Simulation summary

the gas-phase reaction InEt2(hmds) + HF → InEtF(hmds) + C2H6 (hmds: bis(trimethylsilyl)amido) was studied in ωB97M-V//PBE0-D3(BJ) (remark: not checked against measurements), where its ΔH_rxn at 298 K equals -104.8 kJ mol⁻¹, its Gibbs energy change on reaction at 298 K and 1 bar equals -108 kJ mol⁻¹, its Gibbs energy change on reaction at 500 K and 1 bar equals -111 kJ mol⁻¹ and its Gibbs energy change on reaction at 700 K and 1 bar equals -114 kJ mol⁻¹.
the gas-phase reaction AlCpCl2 → AlCl2 + Cp was studied in rev-vdW-DF2//PBE0-D3(BJ) (remark: not checked against measurements), where its ΔrH(298 K) equals 306.7 kJ mol⁻¹.
Within ωB97M-V//PBE0-D3(BJ), the gas-phase reaction CHCCHCHCCH → CHCCHCCCH + H is found to have a ΔrH(298 K) of 429.1 kJ mol⁻¹.
the gas-phase ligand exchange Al(CH3CH(CH3)O)(CH3)2 + SiH2Cl2 → Al(CH3CH(CH3)O)(CH3)Cl + SiH2ClCH3 was studied in CCSD(T)//ωB97X-D3(BJ) (remark: not checked against measurements), where its ΔrH(298 K) equals -80.9 kJ mol⁻¹.
Within PBE0-D3(BJ), the gas-phase reaction GaMe2(NMe2) → GaHMe2 + MeN=CH2 (remark: not checked against measurements) is found to have a ΔH_rxn at 298 K of 152.7 kJ mol⁻¹ and an entropy of reaction, ΔS_rxn (T = 298 K, P = 1 bar) of 171 J/(mol K).
the addition reaction MoO2F2 + HCl → MoO(OH)ClF2 in the gas phase was studied in ωB97M-V//ωB97X-D3(BJ) (remark: not checked against measurements), where its ΔrH(298 K) equals -21.8 kJ mol⁻¹, its ΔrG(100 °C, 1 bar) equals 27.0 kJ mol⁻¹, its ΔrG(200 °C, 1 bar) equals 40.3 kJ mol⁻¹, its ΔrG(300 °C, 1 bar) equals 53.4 kJ mol⁻¹ and its ΔrG(400 °C, 1 bar) equals 66.5 kJ mol⁻¹.
Within ωB97M-V//PBE0-D3(BJ), the gas-phase reaction Co(EtCp)2 → Co(EtCp) + EtCp (remark: not checked against measurements; a ground state's spin is unsure) is found to have a ΔrH(298 K) of 352.4 kJ mol⁻¹.
Within ωB97M-V//ωB97X-D3(BJ), the gas-phase ligand exchange Pt(MeCp)(CH3)3 + AlH3 → PtH(MeCp)(CH3)2 + AlH2(CH3) (remark: not checked against measurements) is found to have a ΔrH(298 K) of -59.8 kJ mol⁻¹, a ΔrG(100 °C, 1 bar) of -69.8 kJ mol⁻¹, a ΔrG(200 °C, 1 bar) of -72.6 kJ mol⁻¹, a ΔrG(300 °C, 1 bar) of -75.3 kJ mol⁻¹ and a ΔrG(400 °C, 1 bar) of -78.1 kJ mol⁻¹.
Within RPBE//PBE0-D3(BJ), the gas-phase reaction Ni(dmap)2 → Ni(dmap)(CH3) + CH3N(CH3)CH2CHO (dmap: 1-dimethylamino-2-propoxide) (remark: not checked against measurements; a ground state's spin is unsure) is found to have a ΔrH(298 K) of 166.0 kJ mol⁻¹.
the gas-phase reaction Ta(CH3O)5 → TaH(CH3O)4 + HCHO was studied in rev-vdW-DF2//PBE0-D3(BJ) (remark: not checked against measurements), where its ΔrH(298 K) equals 204.6 kJ mol⁻¹.
Within PBE0-D3(BJ), the gas-phase reaction Pd(hfac)2 + HF → PdF(hfac) + Hhfac (hfac: hexafluoroacetylacetonato) (remark: not checked against measurements) is found to have a ΔH_rxn at 298 K of 173.2 kJ mol⁻¹ and an entropy of reaction, ΔS_rxn (T = 298 K, P = 1 bar) of 80 J/(mol K).
the gas-phase reaction Al(MeCp) → Al + MeCp was studied in r2SCAN-D4//PBE0-D3(BJ) (remark: not checked against measurements), where its ΔrH(298 K) equals 372.4 kJ mol⁻¹.
the gas-phase reaction Si(CH3)3(OCH3) + Si(OCH3)(OSiH3)3 → Si(CH3)3(OSi(OSiH3)3) + CH3OCH3 (second reactant: a molecular model of a methoxy group; surface modeled: silica) was studied in PW6B95-D3(BJ)//ωB97X-D3(BJ) (remark: not checked against measurements), where its ΔrH(298 K) equals -44.9 kJ mol⁻¹.
the gas-phase reaction P(OMe)3 → PH(OMe)2 + HCHO was studied in PBE0-D3(BJ) (remark: not checked against measurements), where its ΔH_rxn at 298 K equals 163.8 kJ mol⁻¹ and its entropy of reaction, ΔS_rxn (T = 298 K, P = 1 bar) equals 159 J/(mol K).
the gas-phase reaction MoCpMe(CO)3 + NH3 → MoMe(NH2)(CO)3 + CpH was studied in PBE0-D3(BJ) (remark: not checked against measurements), where its ΔH_rxn at 298 K equals 200.7 kJ mol⁻¹ and its entropy of reaction, ΔS_rxn (T = 298 K, P = 1 bar) equals 47 J/(mol K).
Within r2SCAN+rVV10//PBE0-D3(BJ), the gas-phase reaction AlH(CH3)F → AlH(CH3) + F (remark: not checked against measurements) is found to have a ΔrH(298 K) of 658.8 kJ mol⁻¹.
the gas-phase silylation Ti(N(CH3)2)2Cl2 + SiH4 → Ti(N(CH3)2)(SiH3)Cl2 + HN(CH3)2 was studied in CCSD(T)//ωB97X-D3(BJ) (remark: not checked against measurements), where its ΔrH(298 K) equals 121.9 kJ mol⁻¹.
Within PW6B95-D3(BJ)//ωB97X-D3(BJ), the gas-phase oxygen transfer MoCp2 + N2O → MoOCp2 + N2 (remark: the same calculation in ωB97M-V missed its lab check on transition metals' reaction enthalpies) is found to have a ΔrH(298 K) of -336.5 kJ mol⁻¹.
the gas-phase reaction SiF3CH3 → CH3 + SiF3 was studied in RPBE//PBE0-D3(BJ), where its ΔrH(298 K) equals 376.3 kJ mol⁻¹.
Within r2SCAN-D4//PBE0-D3(BJ), the gas-phase reaction RuOF3 → RuF3 + O (remark: not checked against measurements) is found to have a ΔrH(298 K) of 434.9 kJ mol⁻¹.
Within PW6B95-D3(BJ)//ωB97X-D3(BJ), the insertion reaction RhH(CO)4 + SiH2 → Rh(SiH3)(CO)4 in the gas phase (remark: the same calculation in ωB97M-V missed its lab check on transition metals' reaction enthalpies) is found to have a ΔrH(298 K) of -275.0 kJ mol⁻¹.
Within r2SCAN-D4//ωB97X-D3(BJ), the oxidative addition Ru(CO)4(g) + SiH2Cl2(g) → RuH(SiHCl2)(CO)4(g) (remark: the same calculation in ωB97M-V missed its lab check on transition metals' reaction enthalpies) is found to have a ΔrH(298 K) of -145.1 kJ mol⁻¹.
Within r2SCAN-D4//ωB97X-D3(BJ), the gas-phase reaction MoF6 + Si(NH2)4 → Mo(NH2)F5 + SiF(NH2)3 (second reactant: a molecular model of an amino group; surface modeled: silicon nitride) (remark: not checked against measurements) is found to have a ΔrH(298 K) of -58.9 kJ mol⁻¹.
the gas-phase reaction Mg(OEt)2 + NH3 → Mg(NH2)(OEt) + EtOH was studied in ωB97M-V//PBE0-D3(BJ) (remark: not checked against measurements), where its ΔH_rxn at 298 K equals 56.9 kJ mol⁻¹, its Gibbs energy change on reaction at 298 K and 1 bar equals 48 kJ mol⁻¹, its Gibbs energy change on reaction at 500 K and 1 bar equals 40 kJ mol⁻¹ and its Gibbs energy change on reaction at 700 K and 1 bar equals 31 kJ mol⁻¹.
Within r2SCAN-D4//ωB97X-D3(BJ), the gas-phase protolysis Pt(CH3)3Cp + HCOOH → Pt(HCOO)(CH3)2Cp + CH4 (remark: the same calculation in ωB97M-V missed its lab check on transition metals' reaction enthalpies) is found to have a ΔrH(298 K) of -37.7 kJ mol⁻¹.
the gas-phase ligand exchange BBr3 + Al(CH3)3 → BBr2CH3 + Al(CH3)2Br was studied in PBE0-D3(BJ)//ωB97X-D3(BJ) (remark: not checked against measurements), where its ΔrH(298 K) equals -124.2 kJ mol⁻¹.
Within PBE0-D3(BJ), the gas-phase reaction GaMe3 + H2O → GaMe2(OH) + CH4 (remark: not checked against measurements) is found to have a ΔH_rxn at 298 K of -80.7 kJ mol⁻¹ and an entropy of reaction, ΔS_rxn (T = 298 K, P = 1 bar) of -6 J/(mol K).
the gas-phase reaction InMe2Cl + HF → InMeFCl + CH4 was studied in ωB97M-V//PBE0-D3(BJ) (remark: not checked against measurements), where its ΔH_rxn at 298 K equals -81.3 kJ mol⁻¹, its Gibbs energy change on reaction at 298 K and 1 bar equals -81 kJ mol⁻¹, its Gibbs energy change on reaction at 500 K and 1 bar equals -82 kJ mol⁻¹ and its Gibbs energy change on reaction at 700 K and 1 bar equals -82 kJ mol⁻¹.
the gas-phase reaction Mo(NEt2)5 → Mo(NHEt)(NEt2)4 + C2H4 was studied in ωB97M-V//PBE0-D3(BJ) (remark: not checked against measurements), where its ΔH_rxn at 298 K equals 37.9 kJ mol⁻¹, its Gibbs energy change on reaction at 298 K and 1 bar equals -20 kJ mol⁻¹, its Gibbs energy change on reaction at 500 K and 1 bar equals -58 kJ mol⁻¹ and its Gibbs energy change on reaction at 700 K and 1 bar equals -94 kJ mol⁻¹.
Within PBE0-D3(BJ), the gas-phase reaction SbH2(NEtMe) → SbH2(NHMe) + C2H4 (remark: not checked against measurements) is found to have a ΔH_rxn at 298 K of 90.0 kJ mol⁻¹ and an entropy of reaction, ΔS_rxn (T = 298 K, P = 1 bar) of 163 J/(mol K).
Within CCSD(T)//ωB97X-D3(BJ), the protolytic elimination of HCl from BCl3 + HCOOH to form BCl2OCHO in the gas phase is found to have a ΔrH(298 K) of -17.3 kJ mol⁻¹.
TiI4 + SiCl4 → TiClI3 + SiCl3I (gas-phase ligand exchange) was studied in PBE0-D3(BJ)//ωB97X-D3(BJ) (remark: not checked against measurements), where its ΔrH(298 K) equals 9.0 kJ mol⁻¹.